{"formula": "Ge–O scission of Ge(OH)F2–OSiH3 (cluster model of SiGe oxide) by H2O2 in aqueous solution, O–O bond conserved", "case": "3 additional explicit H₂O, etchant at 1 mol L⁻¹, associative reaction path", "xc": "PBE0-D3(BJ)/SMD//B3LYP-D4", "remark": "this method missed its lab check; the change with temperature is unreliable; another of the molecules may react from a side branch more easily", "base-10 logarithm of the per-bond Eyring rate in s⁻¹ at 80 °C and an etchant concentration of 1 mol L⁻¹": 5.7}
{"formula": "a-InGaZnO (In:Ga:Zn = 5:1:3)", "case": "O atom (of a hydroxyl; neighbours Zn at 2.10 Å (which has 5 O), In at 2.16 Å (6 O), In at 2.23 Å (5 O); H at 0.977 Å; 0.98 Å from the defect) at interstitial H (charge +1; as a hydroxyl; nearest metals Zn at 2.4 Å, Zn at 2.5 Å, Zn at 2.5 Å, In at 2.6 Å and In at 2.7 Å)", "xc": "r2SCAN ΔSCF", "remark": "a learned potential made the glass; the structure isn't a minimum in HSE06; includes a lasting rearrangement of the glass; without the cell's charged background, about 0.2 eV higher per unit of positive charge", "ΔBE(O 1s) relative to the O mean in the defect-free film [eV]": 1.64}
{"formula": "Co replacing Si at the (114)[1-10] STGB in C11b WSi2", "case": "one impurity atom per 0.82 nm²", "xc": "r2SCAN", "remark": "not checked against measurements; may not be fully relaxed", "E_seg,min (from a substitutional site in bulk WSi2, negative if bound) [eV]": -2.27}
{"formula": "monoclinic HfO2", "sg": "P21/c, #14", "case": "complex formed by Hf-site Al and Hf-site Sn, charge 0, spin 1/2, about C1 symmetry, nucleus: Sn with 7 O at 2.03 to 2.37 Å, part of the defect, 2.28 Å from the atom with the most spin", "xc": "HSE06", "remark": "a lower, rearranged state exists; the isotropic part lacks core polarization", "smallest-magnitude principal value of the ¹¹⁹Sn hyperfine tensor [MHz]": 68.3, "intermediate-magnitude principal value of the ¹¹⁹Sn hyperfine tensor [MHz]": 73.2, "largest-magnitude principal value of the ¹¹⁹Sn hyperfine tensor [MHz]": 83.1}
{"formula": "hexagonal AlTa2C", "sg": "P63/mmc, #194", "case": "Hf diffusion via vacancies, initial configuration Hf on Al site plus V(Al), ground-state pair has Hf shifted to the Ta site", "xc": "r2SCAN", "remark": "not checked against measurements; activation energies built on it missed their lab check", "activation energy for migration within the (001) plane [eV]": 1.48, "highest saddle-point energy for solute jumps, relative to the most stable solute–vacancy pair [eV]": 1.48}
{"formula": "tetragonal HfSiO4", "sg": "I41/amd, #141", "case": "complex formed by Hf-site La and an O vacancy, charge 0, spin 1/2, about Cs symmetry, nucleus: O with 1 Si at 1.61 Å, 1 Hf at 2.16 Å and 1 La at 2.31 Å, 5.65 Å from the atom with the most spin", "xc": "DD-PBE0 on HSE06 geometries", "remark": "this charge is never the stable one", "a_iso(¹⁷O) [MHz]": -6.50, "A_dip(¹⁷O) (A∥ = A_iso + 2A_dip) [MHz]": -0.78, "oxygen-17 quadrupole coupling constant (QCC) [MHz]": -2.87, "spin-up minus spin-down electron count in the atom's Voronoi cell [electrons]": 0.005}
{"formula": "Ru(0001), with a quarter layer of O in hcp hollows (2×2)", "case": "C atom (bonded to 3 H and C; 2.9 Å above the adsorbate-free surface's top heavy atom; one of 2 alike) of intact adsorbed SiH2(NEt2)2, coverage 0.57 per nm²", "xc": "r2SCAN ΔSCF on r2SCAN+rVV10 geometries", "remark": "its lab check passed, but had no case like this; partly dissociated, with a bond stretched by over 18%; at best metastable, as a reacted form is lower; a bond of the surface opens", "C 1s binding energy (referenced to the Fermi level, calibrated to one measured line) [eV]": 285.05}
{"formula": "one F atom on free-standing graphene with a divacancy rebuilt as three pentagons and three heptagons", "xc": "rev-vdW-DF2 on r2SCAN+rVV10 geometries", "remark": "r2SCAN+rVV10 missed the one such barrier measured; bonds of the sheet break open; partly strain, at r2SCAN+rVV10's lattice constant", "TS energy for crossing the sheet (free-atom reference) [eV]": 1.33, "energy of the penetration transition state referenced to ½ F2 [eV]": 2.50, "energy relative to an adatom on the pristine sheet, at the transition state for passing through [eV]": 3.22}
{"formula": "V_O with 2 added H near the a-ZrO2/a-Al2O3 interface", "case": "a-Al2O3 side of interface 1, d = 0.1 Å", "xc": "HSE06", "remark": "one site in one model; the defect moves or rebonds away from this site; a lower structure may be missing; the passivant doesn't stay bonded at the defect; its depth differs with its charge; not checked against measurements", "binding energy relative to 2 separated H interstitials 5.8 Å deep in amorphous ZrO2 (positive for binding), with the Fermi level at the a-ZrO2 VBM [eV]": -1.74, "H binding energy, positive when bound, referenced to 2 separate H_i 5.8 Å into a-ZrO2, E_F at mid-gap of a-ZrO2 [eV]": -1.74}
{"formula": "Si0.5Ge0.5(100) with each Si–Ge dimer capped by OH at Si and H at Ge, alternating sides along the row", "case": "etch step (*Ge)(*GeH)(*Si)Si(OH) + HF(g) + HF(g) → (*Ge)(*Si)SiF(OH) + *GeH2 + HF(g) (HF breaking the Si-Ge dimer bond, with a second HF as the proton's relay), Si site with initial bond lengths Si–O 1.66 Å, Si–Si 2.36 Å, Si–Ge 2.40 and 2.46 Å, cleavage of the 2.46 Å bond, 1.22 nm² surface cell", "xc": "r2SCAN+rVV10", "remark": "this method missed its lab check on barriers; a higher saddle may lie on the way; one random arrangement of the alloy", "reaction barrier measured from the adsorbed initial state [eV]": 1.54}
{"formula": "Mo", "sg": "Im-3m", "case": "Cu-F pair (Cu on Mo's site and F off-centre on a vacant Mo site), 108-site supercell, 2.38 Å apart, on lattice sites 3.15 Å apart, sharing no host neighbours, F beside 4 Mo", "xc": "r2SCAN", "remark": "this method missed its lab check on indium's pairs in Cu and Ag; may include binding to the vacancy beside F; the interaction reaches far, so further shells and periodic images may matter", "pair binding energy (positive when binding is favorable) [eV]": 0.387}
{"formula": "Ni(CH2CHCH2)2* → Ni(CH2CHCH2)* + CH2CHCH2* on Al-terminated Ni2Al3(10-11)", "xc": "rev-vdW-DF2", "remark": "this method missed its lab check", "activation energy from the adsorbed reactant [eV]": 0.23, "energy of the activated complex relative to the reactant in the gas phase [eV]": -3.10}
{"formula": "polar orthorhombic (Pca2_1) Hf0.5Zr0.5O2, La on 6.25% of cation sites, Ce on 3.12% of cation sites, compensating O vacancies on 1.56% of O sites", "case": "stress-free boundary conditions, one quasirandom Zr15Hf14La2CeO63 simulation cell, whole-cell polarization switching that swaps polar and spacer layers", "xc": "HSE06 on r2SCAN+rVV10 geometries", "calculated band gap (at the transition state) [eV]": 4.1}
{"formula": "a-InGaZnO (In:Ga:Zn = 3:2:1)", "case": "O atom (neighbours Zn at 1.94 Å (which has 4 O), Zn at 1.95 Å (4 O), In at 2.15 Å (4 O), In at 2.46 Å (6 O); 2.62 Å from the defect) at an O vacancy holding one H (charge -1; as H on metal; the missing O was bonded to 1 In, 1 Ga and 1 Zn; nearest metals Zn at 1.9 Å, Ga at 1.9 Å, In at 2.2 Å, Ga at 3.2 Å and In at 3.7 Å)", "xc": "r2SCAN ΔSCF", "remark": "not checked against measurements; a learned potential made the glass; metals trap two of the electrons, and in HSE06 such forms are almost never as stable as charge +1; without the cell's charged background, about 0.2 eV higher per unit of positive charge", "ΔBE(O 1s) relative to the O mean in the defect-free film [eV]": -0.83}
{"formula": "a-InGaZnO (In:Ga:Zn = 2:3:1)", "case": "Ga atom (bonded to 4 O; 2.78 Å from the defect) at an O vacancy holding one H (charge +1; as H on metal; the missing O was bonded to 1 In and 2 Ga; nearest metals Ga at 1.6 Å, In at 2.5 Å, Ga at 2.8 Å, Ga at 2.8 Å and In at 3.2 Å)", "xc": "r2SCAN", "remark": "not checked against measurements; a learned potential made the glass; includes a lasting rearrangement of the glass; without the cell's charged background, about 0.2 eV higher per unit of positive charge; with the core hole its sign may differ", "initial-state chemical shift of the Ga 1s binding energy from its mean in the defect-free film [eV]": 0.46, "initial-state chemical shift of the Ga 1s XPS binding energy from the same atom's defect-free value [eV]": 0.20}
{"formula": "Si–Si bond oxidation in SiH2(OH)-SiH3 (Si cluster model) by aqueous ClO⁻", "case": "oxidation in a single elementary step, 1 molar etchant, 3 more waters included explicitly", "xc": "ωB97M-V/C-PCM//B3LYP-D4", "remark": "this method missed its lab check; only the oxidant's O transfer was searched, and its Cl transfer may be much faster", "Gibbs free energy of activation ΔG‡ at 25 °C for the greatest climb from the reactants or any previously reached minimum [kJ/mol]": 35.4, "base-10 logarithm of the per-bond Eyring rate in s⁻¹ at 25 °C and an etchant concentration of 1 mol L⁻¹": 6.6}
{"formula": "amorphous InGaZnO4 quenched at 3 K/ps", "case": "O atom (bonded to 1 In, 1 Ga and 1 Zn; 2.60 Å from the defect) at an O vacancy with one H 3.7 Å away (charge -1; as H on metal; the missing O was bonded to 1 In, 1 Ga and 2 Zn; the metals nearest to the vacant site are Ga at 1.2 Å, Ga at 1.7 Å, Ga at 2.8 Å, Zn at 3.0 Å and In at 3.3 Å)", "xc": "r2SCAN", "remark": "not checked against measurements; a learned potential made the glass; it may ionize in a larger cell; metals trap two of the electrons, and in HSE06 such forms are almost never as stable as charge +1; without the cell's charged background, about 0.2 eV higher per unit of positive charge; with the core hole its sign may differ", "initial-state chemical shift of the O 1s binding energy from its mean in the defect-free film [eV]": -0.26, "initial-state chemical shift of the O 1s XPS binding energy from the same atom's defect-free value [eV]": 0.01}
{"formula": "monoclinic ZrO2", "sg": "P21/c", "case": "Nb on Zr's site next to interstitial F, charge -1, spin 1/2, about C1 symmetry, nucleus: Zr with 7 O at 2.05 to 2.30 Å, 3.38 Å from the atom with the most spin", "xc": "r2SCAN on HSE06 geometries", "remark": "hardly checked against measurements for such a metal; the isotropic part lacks core polarization; in a test radical the isotropic part was over 25% off the all-electron value", "b(⁹¹Zr) (axial hf coupling, A∥ = a + 2b) [MHz]": 0.40}
{"formula": "a-InGaZnO (In:Ga:Zn = 10:1:1)", "case": "O atom (bonded to 3 In and 1 Ga; 3.03 Å from the defect) at an O vacancy holding two H (charge +2; as one H on metal and a hydroxyl; the missing O was bonded to 2 Ga and 1 Zn; nearest metals Ga at 1.8 Å, Zn at 1.9 Å, Ga at 2.8 Å, Ga at 3.2 Å and In at 3.5 Å)", "xc": "r2SCAN", "remark": "not checked against measurements; a learned potential made the glass; without the cell's charged background, about 0.2 eV higher per unit of positive charge; with the core hole its sign may differ", "initial-state chemical shift of the O 1s binding energy from its mean in the defect-free film [eV]": 0.09, "initial-state chemical shift of the O 1s XPS binding energy from the same atom's defect-free value [eV]": 0.04}
{"formula": "polar orthorhombic (Pca21) HfO2 with Ca on 3.12% of the cation sites and Mo on 3.12% of the cation sites", "case": "stress-free boundary conditions, one quasirandom Hf30CaMoO64 simulation cell, whole-cell polarization switching that swaps polar and spacer layers", "xc": "r2SCAN", "remark": "not checked against measurements", "energy difference between the reversed and initial states at fixed dopant positions [meV per formula unit]": 0.7, "P_s = ΔP/2 along the c axis [μC cm⁻²]": 50.9}
{"formula": "cleavage of Hf–O in Hf(OH)3–OTi(OH)3 by HF and H3O⁺ (aq.), doped or mixed HfO2 cluster model", "case": "pathway with the new ligand coordinating to the metal first, 3 additional explicit waters, preformed etchant complex at 1 mol/L", "xc": "LC-ωPBE-D3(BJ)/SMD//B3LYP-D4", "remark": "this method missed its lab check; includes the metal's uptake of water; the metal may hold too few waters; forms with a further bridge, which can be much lower, were left out", "ΔG of the product complex vs. separated reactants (25 °C) [kJ/mol]": -103.8}
{"formula": "cubic BN", "sg": "F-43m, #216", "case": "complex formed by B-site C and a N vacancy, charge +1, C3v symmetry, atom: the defect's C, with 3 N as neighbours", "xc": "r2SCAN", "ω_E (stiffest axis, all other atoms clamped) [cm^-1]": 914, "single-atom vibrational frequency along the axis of intermediate stiffness with all other atoms frozen [cm^-1]": 908, "Einstein-oscillator wavenumber ν̃_E for one atom vibrating along its axis of smallest force constant in an otherwise rigid lattice [cm^-1]": 645}
{"formula": "gas-phase abstraction Mo((CH3)3CN)2Cl2 + OH → Mo(CH3C(CH2)(CH3)N)((CH3)3CN)Cl2 + H2O", "xc": "ωB97X-D3(BJ)", "r_O–H (new bond in product 2) [Å]": 0.96, "Mayer bond order between the newly bonded O and H atoms in the second product": 1.00, "Hirshfeld charge on O in the second product [e]": -0.33}
{"formula": "the gas-phase dissociative ionization e⁻ + Zr(SiMe3)(OMe)3 → Zr(SiMe3)(OMe)2 + OCH3⁺ (rearranged) + 2 e⁻", "xc": "ωB97M-V//ωB97X-D3(BJ)", "remark": "not checked against measurements", "0 K thermochemical limit for the reaction [eV]": 12.34}